DFT results

We ran HISS on (C_O + H) near the a-SiO2/a-InGaZnO4 interface (model 2) (in the amorphous SiO2, 1.7 Å away from interface 1) (remark: one site in one model; the passivant doesn't stay bonded at the defect; includes a wider rearrangement of the stack; an unsure charge correction; the same calculation in HSE06 missed its lab check) and found that its +4/+1 CTL referenced to the VBM of amorphous InGaZnO4 is 2.07 eV. When a Be dopant on an As site (BeAs) in monoclinic As2Se3 in P21/c, #14 (4e Wyckoff site, 3 Se neighbours, mean distance 2.42 Å) is calculated with HSE (remark: a further charge may be stable; not checked against measurements), the most positive thermodynamically stable charge state is 1 e and the lowest charge state that is stable is -1 e. We ran r²SCAN on interstitial H at the Al core of the 30° Shockley partial in AlSb in F-43m (Burgers vector 1/6⟨112⟩, line along ⟨110⟩, glide plane (111), core structure: glide set, with its core atoms paired along the line, one defect per 17.5 Å of line) and found that its nearest-neighbor distance of H in bulk, q = -1 is 1.84 Å and its Löwdin charge of H in the bulk, charge state -1 is -0.22 e. When SiH4 adsorbed on Si-terminated IrSi(011) (axes b < a < c) precovered with 2.5 CH2CHCH2 per nm² (cell cross-section 1.57 nm^2) is calculated with RPBE//rev-vdW-DF2 (remark: the same calculation in rev-vdW-DF2 missed its lab check on clean surfaces), the adsorption energy ΔE_ads (exothermic negative) is 0.17 eV. When interstitial H in amorphous In-Ti oxide (In:Ti = 5:1) (155-atom sample no. 2) is calculated with DD-PBE0 (remark: a learned potential made the glass; the activation energy is too high, to judge by measurements on In-Ga-Zn oxides), the long-range diffusion barrier relative to the most stable site, q = +1 is 1.54 eV. When an O atom (neighbours Ga at 1.84 Å (which has 5 O), Ga at 1.86 Å (5 O), Zn at 2.08 Å (5 O), Zn at 2.09 Å (4 O)) in amorphous In-Ga-Zn oxide (In:Ga:Zn = 1:2:1) (defect-free, quenched sample 5, 1 eV broadening, energy scale calibrated to ZnO's measured peak) is calculated with r2SCAN with a full core hole (remark: such values missed their lab check; a learned potential made the glass), the O K-edge XANES onset energy at σ = 0.25 Mb is 532.55 eV, the center of mass of the O K-edge XAS spectrum between 528 and 548 eV is 539.32 eV, the O K-edge XAS peak position (1st of 2 peaks) is 535.2 eV and the energy of the 2nd of 2 maxima in the oxygen K-edge X-ray absorption spectrum is 539.6 eV. When a Zr dopant on an Al site neighboring a Mg dopant on an Al site (ZrAl–MgAl) in wurtzite AlN (charge +1, spin 1/2, about Cs symmetry, nucleus: N with 4 Al at 1.89 Å, 2.9 Å from the atom with the most spin) is calculated with HSE, the smallest-magnitude principal value of the ¹⁴N hyperfine tensor is -0.88 MHz, the principal component of A(¹⁴N) with the second-largest magnitude is -0.91 MHz, the principal ¹⁴N hyperfine coupling constant of largest magnitude is 8.92 MHz and the core-polarization contribution to the ¹⁴N isotropic hyperfine coupling constant is -3.15 MHz. When a surface Ti atom (bonded to H and 9 Ti, and to S of the adsorbate; 0.1 Å below the adsorbate-free surface's top heavy atom) beside reacted EtSH (split into C2H5S (on Ti) and H (on Ti)) on bare Ti(0001) surface (at a coverage of 0.84/nm²) is calculated with r2SCAN ΔSCF on r2SCAN+rVV10 geometries (remark: its lab check passed, but had no case like this; other products may be lower), the Ti 2p3/2 core-level binding energy relative to EF (calibrated against one experimental peak) is 453.55 eV, the Ti 2p3/2 binding energy shift relative to the substrate peak is -0.17 eV, the initial-state part of BE(Ti 2p3/2) − BE(substrate Ti 2p3/2) is -0.15 eV and the final-state (screening) contribution to the Ti 2p3/2 binding energy shift from the substrate line is -0.02 eV. When a Zn dopant on a Ga site neighboring a Zn dopant on a Ga site (ZnGa–ZnGa) in wurtzite GaN (charge -1, spin 1/2, about Cs symmetry, nucleus: Zn with 4 N at 1.99 to 2.06 Å, part of the defect, 2.06 Å from the atom with the most spin, mean of 2 alike) is calculated with HSE (remark: the isotropic part lacks core polarization), the ⁶⁷Zn principal hyperfine coupling constant (smallest in magnitude) is -24.9 MHz, the intermediate-magnitude principal value of the ⁶⁷Zn hyperfine tensor is -39.7 MHz and the ⁶⁷Zn HFC tensor eigenvalue of greatest magnitude is -47.5 MHz. We ran PBE0-D3(BJ)/SMD//B3LYP-D4 on the aqueous cleavage of the Si-C bond of Si(OH)F2-CH2SiH3 (a cluster model of SiC or SiCO) by water (helped by NH3) (3 additional explicit water molecules, 1 M etchant, associative mechanism) (remark: this method missed its lab check; the change with temperature is unreliable) and found that its lg(k/s⁻¹) per bond from Eyring theory at 80 °C and c(etchant) = 1 mol/L is -7.1. When a short-circuited Pt(001)/PbTiO3(001)/Pt(001) capacitor with a tetragonal P4mm film (17 cation planes thick, ending in PbO, fcc Pt strained to fit the film, abrupt single-domain model, with Ba in place of all the outermost cations at its top interface, at the top electrode) is calculated with RPBE on r2SCAN+rVV10 geometries (remark: the same calculation in r2SCAN+rVV10 missed its lab check; carriers spilled into the film in r2SCAN+rVV10, so barriers and fields reflect a pinned band edge, not the interface; includes any change in the interface's bonding), the Φn(P away from electrode) − Φn(P toward electrode) is 1.47 eV. We ran optB88-vdW//rev-vdW-DF2 on MoF5 on Si-terminated tetragonal MoSi2(112) with 14.5 preadsorbed F atoms per nm² (cell cross-section 1.24 nm^2) (remark: the same calculation in rev-vdW-DF2 missed its lab check on clean surfaces; the surface itself rearranges; the layer rearranges into a lower form than its reference; an adsorbed state may be short-lived; it may split as it lands; the layer has a lower arrangement that the search missed; may include a further rebuilding of the surface; it binds differently on the clean surface) and found that its shift in adsorption energy vs. the clean surface (positive if weaker) is 1.93 eV. When a free-standing (001) film of 6 cation layers cut from antipolar orthorhombic (Pbca) ZrO2 (indexed on a 10.1 × 5.3 × 5.1 Å cell, at +1.5% biaxial strain, bare) is calculated with LDA on r2SCAN+rVV10 geometries (remark: not checked against measurements; it may have no barrier to the lower form; only metastable), the surface energy per unit area (mean of both faces, relative to the equally strained crystal) is 1.8 J/m2, the ΔE vs. unstrained bulk m-phase (P21/c) is 593.6 meV per cation and the absolute vacuum-level difference between the two surfaces is 0.00 eV. When the reaction Al(CH3CH(CH2)CH3)Cl* → AlCl* + CH3CH(CH2)CH3* on Al/Ru-terminated RuAl(110) is calculated with r2SCAN+rVV10//rev-vdW-DF2 (remark: this method puts whole depositions too far uphill; the slab's lower magnetic state isn't used), the reaction energy with each species adsorbed separately is -0.29 eV. When cleavage through a sheet of Au on Rh sites in the (111) plane of Rh in Fm-3m, #225 (Γ_Au = 4.0 nm⁻² (1 per 4 primitive 2D cells), cell charge q = 0, cleaved between atomic planes spaced by 2.19 Å) is calculated with r2SCAN+rVV10 on r2SCAN geometries (remark: the same calculation in r2SCAN missed its lab check; r2SCAN probably overstates the clean faces' magnetism), the change in relaxed cleavage energy per gold atom (energy of segregation from the crystal to the cleaved surface, negative means embrittlement) is -1.09 eV and the relaxed (W_sep − W_sep,pure)/W_sep,pure is -13.1 %. We ran ωB97M-V/C-PCM//B3LYP-D4 on Si-H bond cleavage in Si(OSiH3)3-H (cluster model of Si native oxide) by aqueous OH⁻ (3 additional explicit water molecules, 1 M etchant, associative mechanism) (remark: this method missed its lab check; in ωB97M-V/SMD it lies below a neighboring minimum, so is no barrier from that side) and found that its free energy of the third activated complex (H transfer) relative to the sum of the individual reactant free energies at 25 °C is 12.8 kJ mol⁻¹. When one Ar atom in Y2O3 with an amorphous structure is calculated with transition-state theory on PBE0-D3(BJ) on r2SCAN+rVV10 geometries (remark: not checked against measurements; a learned potential made the glass; uncertain by an order of magnitude or more; a real film may be far more permeable; in some cells a lower path may be missing, or the gas only turns or shifts at the saddle, or the barrier is only a lower bound for its path, or one of the path's saddles is unconfirmed, so the barrier may be too low, or what the saddle joins is unconfirmed, or the top is approximate, as no saddle converged), the median log10 gas permeability over 5 cells (mol·m⁻¹·s⁻¹·Pa⁻¹, dilute limit, 25 °C) is -78.9, the median log10 gas permeability over 5 cells (mol·m⁻¹·s⁻¹·Pa⁻¹, dilute limit, 200 °C) is -55.0 and the median log10 gas permeability over 5 cells (mol·m⁻¹·s⁻¹·Pa⁻¹, dilute limit, 400 °C) is -42.9. We ran optB88-vdW//rev-vdW-DF2 on NH2 adsorbed on Ir(211) precovered with 1.6 acac per nm² (1.82 nm² cell, acac: acetylacetonate) (remark: the same calculation in rev-vdW-DF2 missed its lab check on clean surfaces; the layer has a lower arrangement that the search missed; the search may have missed a lower arrangement of the layer) and found that its E_form using NH3 gas and H2 gas as references is -1.14 eV. When a metal-ferroelectric-metal stack of (001)-oriented Pca2_1 Hf0.5Zr0.5O2 and Si-terminated CoSi2(001) at zero bias (8 cation planes thick, ordered alloy, fluorite-type CoSi2 strained to fit the film, abrupt single-domain model, polarization counted from cubic fluorite, with 1/2 O added for each outermost cation at its top interface, polarized away from the top interface) is calculated with HSE06 band edges on the r2SCAN+rVV10 line-up (remark: this method missed its lab check; the electrode is strained by up to 5.1%), the electron Schottky barrier height with polarization pointing away from the interface is 2.99 eV, the electron Schottky barrier height with polarization pointing toward the interface is 2.12 eV, the p-type Schottky barrier with polarisation pointing away from the interface is 2.75 eV and the depth of the valence-band maximum below the electrode Fermi level (P toward the interface) is 3.62 eV. When interstitial P in Ni2Al3 in P-3m1 (P takes a site of Al and pushes that atom out, under 1 bar of P2, if no compound forms) is calculated with r2SCAN+rVV10 on rescaled r2SCAN geometries (remark: not checked against measurements), the log₁₀ solubility of P (P/host atomic ratio) at 400 °C is -2.4 and the log₁₀ solubility of P (P/host atomic ratio) at 800 °C is -3.1. When grain-boundary diffusion of S along the (10-11)[1-210] symmetric tilt boundary of hcp Ru is calculated with RPBE (remark: the same calculation in r2SCAN missed its lab check), the activation energy for migration of the S–vacancy pair on Ru sites along [1-210] is 1.86 eV, the activation energy for migration of the S–vacancy pair on Ru sites along [10-1-2] is 2.51 eV, the diffusion barrier of the S interstitial or interstitialcy along [1-210] is 1.04 eV and the diffusion barrier of the S interstitial or interstitialcy along [10-1-2] is 2.47 eV. When a N dopant on an O site neighboring a N dopant on an O site (NO–NO) in rhombohedral perovskite LaAlO3 (ground-state structure at each charge state q) is calculated with r²SCAN (remark: rough, as the host's stress is far from linear; not checked against measurements), the pressure derivative of the (+3/+2) level position above the valence-band maximum is -29 meV/GPa and the pressure coefficient of the energy separation from the (+3/+2) level up to the CBM is 23 meV/GPa. We ran ωB97X-D3(BJ) on the transition structure for the gas-phase insertion reaction between SiH(CH3)3 and SiF2 to give CH3Si(CH3)2SiHF2 (singlet pathway) and found that its magnitude of the imaginary wavenumber is 434 cm-1 and its q_Hirshfeld (first reactant fragment) is 0.13 e. When EtOH adsorbed on bare anatase TiO2(001) (undissociated, 0.78 molecules/nm²) is calculated with r2SCAN+rVV10 (remark: the real surface's reconstruction is left out; the surface is metastable, as it has a lower form; at best metastable, as a reacted form is lower in r2SCAN+rVV10; a bond of the surface opens), the adsorbate net charge from Bader analysis is 0.09 e and the vacuum level shift ΔE_vac due to adsorption is -0.39 eV.